First-principles data

We ran rev-vdW-DF2 on Al(N(CH3)2)3 adsorbed on Al/Sc-terminated Al3Sc(111) precovered with 6.9 Cl per nm² (2.03 nm² cell) (remark: the layer rearranges into a higher form than its reference, and a lower one may exist) and found that its nearest-neighbor distance from adsorbate Al to surface Al is 2.76 Å, its shortest Al–Sc bond length between adsorbate and surface is 3.05 Å, its shortest N–Sc bond length between adsorbate and surface is 2.34 Å, its shortest N–Al bond length between adsorbate and surface is 2.04 Å, its maximum Al-N bond length within the adsorbate is 1.95 Å and its maximum C-N bond length within the adsorbate is 1.49 Å. We ran ωB97X-D3(BJ) on the Ta(OH)2I3 + H2O → Ta(OH)3I2 + HI protolysis transition state in the gas phase (singlet path, step 1 of 2) and found that its Ta-I bond length (bond that breaks during the reaction) is 3.76 Å, its bond order (Mayer) of the Ta–I bond broken on going from reactants to products is 0.21, its H-O bond length (bond that breaks during the reaction) is 1.01 Å, its bond order (Mayer) of the H–O bond broken on going from reactants to products is 0.82, its Ta-O bond distance (bond that forms during the reaction) is 2.24 Å and its Mayer bond order of the new Ta–O bond made by the reaction is 0.44. We ran HSE06 on a hydrogen–tungsten defect pair (H_i–W_Hf) in ordered Hf0.5Zr0.5O2 (space group Pc, #7) (polar orthorhombic phase, Hf and Zr in alternate (001) planes, charge 0, spin 1/2, about C1 symmetry, nucleus: Zr with 7 O at 2.04 to 2.26 Å, 3.49 Å from the atom with the most spin) (remark: hardly checked against measurements for such a metal; the isotropic part is numerically unsure by about 3 MHz; the isotropic part lacks core polarization) and found that its ⁹¹Zr Fermi contact term A_iso is -9.19 MHz. We ran optB88-vdW on rev-vdW-DF2 geometries on an ordered monolayer of the carboxylic acid C12H24O3 (R-COOH → RCOO* + H*, R = 11-hydroxyundecyl, H* on a surface anion) on clean GaN(10-10) surface (4.06 molecules per nm², 2 per cell) (remark: this kind of calculation missed its lab check; such changes were mostly too negative) and found that its coating-induced vacuum level shift without band bending is -0.22 eV. When an In atom (bonded to 5 O and 1 H; to 6 O without the defect; 1.99 Å from the defect) at an O vacancy holding one H (charge +1; as H on metal; the missing O was bonded to 4 In; nearest metals In at 1.9 Å, In at 2.1 Å, In at 2.4 Å, In at 2.6 Å and In at 3.3 Å) in indium zinc oxide (amorphous, 2 In per 1 Zn) is calculated with r²SCAN (remark: such values missed their lab check, which had only other elements; a learned potential made the glass), the ¹¹⁵In NQCC (C_Q) is -173 MHz and the electric field gradient asymmetry parameter is 0.83. We ran B3LYP-D4/C-PCM on the first transition state in the aqueous cleavage of the Si-O bond of Si(C2H5)(CH3)2-OSiH3 (a cluster model of a silylated oxide or low-k film) by F⁻ (3 further explicit waters, etchant at 1 mol/L, associative path; at this point: Si-F forms) and found that its silicon–oxygen separation along the bond to the leaving group is 1.771 Å, its magnitude of the imaginary wavenumber is 114 1/cm, its interatomic distance r(Si-F) for the developing bond is 2.324 Å and its ∠(forming bond, bond to LG) is 173 degrees. When HCN(ads) → CH(ads) + N(ads) on Al-terminated NiAl(100) is calculated with harmonic transition-state theory on RPBE//rev-vdW-DF2, the base-10 logarithm of the forward reaction rate constant in s⁻¹ at 200 °C is -0.8, the base-10 logarithm of the forward reaction rate constant in s⁻¹ at 300 °C is 1.6, the base-10 logarithm of the forward reaction rate constant in s⁻¹ at 400 °C is 3.4, the log10 k_b (s⁻¹ per site, unit coverages) at 300 °C is -6.4 and the log10 of the reactive sticking probability at 300 °C is -0.9. We ran r2SCAN+rVV10 on the band of the Si-O stretch of OH bonded to Si (mixed with the bend of OH bonded to Si; motion of the slab's own bonds; the lower in wavenumber of 2 such; 3 modes per cell) at the reacting site before the step O-SiMe3* + [AlMe2(OiPr)]2 → O-Al2Me3(OiPr)2* + SiMe4 (earlier: SiMe3(NMe2) binds at O-H and loses NMe2 as HNMe2) on α-cristobalite SiO2(101) surface with 4.9 single silanol groups per nm² (1.6 nm² cell) and found that its mean bond length ⟨r⟩ of the stretching bonds is 1.629 Å, its Cartesian interatomic force constant along the bond is 26.6 eV/Å² and its relative weight of the specified vibration in the band is 43 %. When SiC (space group F-43m) (under a constant hydrostatic pressure of 4 GPa, in tension along [100], other stresses relaxed, stress and strain counted from the hydrostatic state) is calculated with PBEsol, the Cauchy stress at 15% tensile strain is 55.0 GPa, the Cauchy stress at 17.5% tensile strain is 63.8 GPa, the Cauchy stress at 20% tensile strain is 72.1 GPa, the Cauchy stress at 22.5% tensile strain is 79.7 GPa, the Cauchy stress at 25% tensile strain is 86.3 GPa and the Cauchy stress at 27.5% tensile strain is 92.0 GPa. We ran RPBE ΔSCF on r2SCAN+rVV10 geometries on a C atom (in C7H9; bonded to H and 2 C; C-C 1.39 to 1.40 Å) of the adsorbed product of the step Ru(EtCp)2 → Ru(EtCp)* + EtCp* on Ir(111), with a quarter layer of O in fcc hollows (2×2) (coverage 0.98 per nm²) (remark: its lab check passed, but had no case like this; the product may have lower forms) and found that its E_B(C 1s) (E_F = 0, calibrated to one experimental line) is 283.73 eV. When gaseous CoO(OH)2 (name: dihydroxooxocobalt) is calculated with G0W0@ωB97X-D3(BJ)//ωB97X-D3(BJ) (remark: not checked against measurements), the vertical ionization energy from occupied level 13 (counted from the HOMO, degenerate levels as one) is 14.4 eV, the vertical ionization energy from occupied level 14 (counted from the HOMO, degenerate levels as one) is 15.0 eV, the vertical ionization energy from occupied level 15 (counted from the HOMO, degenerate levels as one) is 15.2 eV, the vertical ionization energy from occupied level 16 (counted from the HOMO, degenerate levels as one) is 15.5 eV, the vertical ionization energy from occupied level 17 (counted from the HOMO, degenerate levels as one) is 15.5 eV and the vertical ionization energy from occupied level 18 (counted from the HOMO, degenerate levels as one) is 17.4 eV. When a gain peak (mostly the symmetric C-H stretch of CH3 bonded to C) in the infrared difference spectrum (after less before, reacting groups only, field normal to the surface, 20 cm-1 line width) of the step Pt(MeCp)Me3 → Pt(MeCp)Me2* + Me* on bare Mo(110) (1.1 nm² cell) is calculated with r2SCAN+rVV10 (remark: not checked against measurements; other bonds also changed, which the equation doesn't show; the product may have lower forms), the IR intensity gain per cell, expressed as a single line of equal peak height is 20 km/mol. When a regular Si-N bond near the interface of Si2N2O on Si(001) (2.2 Å into the amorphous Si2N2O from interface 1, total charge 0, reaction: Si-N + H2 → Si-H + H-N) is calculated with r²SCAN (remark: one path at one site in one model; the top is that of the reactants' approach, before the bond breaks; not checked against measurements), the E_TS relative to neutral site + H2(g) is 1.60 eV. We ran B2GP-PLYP-D3(BJ)//ωB97X-D3(BJ) on gaseous RhCp(vtms) (name: (cyclopentadienyl)(vinyltrimethylsilane)rhodium) (remark: not checked against measurements) and found that its vertical IE is 6.62 eV, its adiabatic ionization energy (AIE) is 6.38 eV, its electron affinity (adiabatic, anion rearranged) is 0.88 eV and its VDE (rearranged anion) is 1.70 eV. We ran HSE06 on a titanium–carbon defect pair (Ti_Si–C_Si) in β-Si3N4 (space group P63/m, #176) (in its lowest form at each charge) (remark: the supercell may bias an open shell's anisotropy; not checked against measurements) and found that its sensitivity of the defect formation energy to biaxial tensile strain in the (001) plane, charge state +1, electron chemical potential at the VBM is -153 meV/%, its rate of change of the formation energy with uniaxial-stress tensile strain along [100], q = +1, Fermi energy at the valence band edge, lowest value over orientations is -146 meV/% and its max. dE_f/dε over orientations (uniaxial stress ∥ [100], tensile ε > 0, q = +1, E_F = E_VBM) is 86 meV/%. We ran r2SCAN+rVV10 on polar orthorhombic (Pca21) ZrO2 with Sr on 6.25% of the cation sites and Mo on 6.25% of the cation sites (stress-free, one quasi-random Zr28Sr2Mo2O64 cell, uniform polarization reversal with oxygen crossing the cation planes, through Pbcm) and found that its volume per cation site at the transition state is 33.63 Å^3 and its computed energy gap (at the transition state) is 2.2 eV.